formula & symmetry & case & theory & bulk modulus B$_0$ [GPa] \\
\hline
Pt3AgCu2Al2 & Pmmm & - & HSE06 hybrid DFT & 178 \\
orthorhombic Ru$_2$PtAl$_3$ & Cmmm, no. 65 & - & DFT (PBEsol) & 218 \\
K2TeI2Br2 & Pmmn & - & PET-OMAD-S (machine-learned potential) & 12 \\
monoclinic Ir$_6$Pt & C2/m, no. 12 & - & DFT (PBEsol) & 372 \\
monoclinic Mg$_2$SnCdTe$_4$ & C2/m, no. 12 & - & r2SCAN meta-GGA & 49 \\
hexagonal Zr$_3$ReAl$_3$Si$_2$ & P$\bar{6}$2m, no. 189 & - & SevenNet-l3i5 (machine-learned potential) & 136 \\
tetragonal Fr$_2$PtH$_4$ & I4/mmm, no. 139 & - & HSE06 hybrid DFT & 12 \\
orthorhombic RuCo$_2$IrRh$_2$Al$_6$ & Pmm2, no. 25 & - & PET-OMat-S (machine-learned potential) & 191 \\
MgCd2Sc6Pb3 & C2/m & - & DFT (PBEsol) & 68 \\
trigonal In$_2$Al$_4$As$_3$Bi$_3$ & P3m1, no. 156 & in the unit cell of In$_2$Al$_4$As$_3$Sb$_3$ & DFT (PBEsol) & 62 \\
InGa2Al2P5 & C222 & - & SevenNet-l3i5 (machine-learned potential) & 71 \\
tetragonal Sr$_3$Tl & P4/mmm, no. 123 & - & HSE12s & 17 \\
tetragonal Co$_3$Pt$_2$Pd$_5$ & P4/mmm, no. 123 & - & PET-OMat-S (machine-learned potential) & 164 \\
hexagonal Ga$_5$C$_3$N & P6$_3$mc, no. 186 & in the unit cell of Al$_5$C$_3$N & DFT (PBEsol) & 207 \\
hexagonal CoCN$_2$ (cobalt carbodiimide) & P6$_3$/mmc, no. 194 & - & r2SCAN meta-GGA & 178 \\
trigonal Ca$_3$Mg$_2$Cu$_2$As$_4$ & P$\bar{3}$m1, no. 164 & - & SevenNet-l3i5 (machine-learned potential) & 58 \\